Calculated properties

SiCl* + H* → HCl* + Si* on the Si-terminated IrSi(011) surface (b < a < c) by harmonic transition-state theory on optB88-vdW//rev-vdW-DF2 (remark: the same calculation in rev-vdW-DF2 missed its lab check on barriers) -> log10 of the forward rate constant in s⁻¹ (200 °C, per site at unit coverages) -1.9, log10 of the forward rate constant in s⁻¹ (300 °C, per site at unit coverages) 0.8, log10 of the forward rate constant in s⁻¹ (400 °C, per site at unit coverages) 2.6, log10 of the backward rate constant in s⁻¹ (300 °C, per site at unit coverages) 9.5
gas-phase reaction GeF2(OH)2 → GeF2(OH) + OH by PBE0-D3(BJ) -> Ge-O distance to the leaving ligand in the reactant 1.727 Å, total Wiberg-Mayer bond order to the leaving ligand 0.86, relaxed force constant of the bond that breaks 470 N/m, Bader charge on the leaving ligand in the reactant -0.59 e, electronic dissociation energy to unrelaxed fragments 440 kJ/mol